First-principles data

Crystal & Space group & Case & Functional & Remark & Result \\
\hline
Nb3Au2 & I4/mmm & - & PBEsol & - & mean density of states in a window of roughly ±0.4 eV centred on E_F 0.637 states/eV per atom \\
ZrAgZn2 & Fm-3m & (110) surface, 4.5 Å film & HSE06 & - & work function 4.0 eV \\
Ta6Ru7 & R-3m & neutral point defect V_Ta (16-fold site), supercell size: 52 atoms, chemical potential limit: Ta-rich & HSE06 & doubtful: it includes the strain energy of another functional's geometry & energy of formation 2.6 eV \\
PbHfO3 (010) surface & P2_1/m & thickness t = 5.1 Å & LAK & doubtful: it includes the strain energy of another functional's geometry & γ_surf 1.0 J/m² \\